First-principles data

## intermetallic ZrCoZn(010) surface [Imma, orthorhombic], slab: large
RPBE results
RPBE adsorption energy of H: -0.89 eV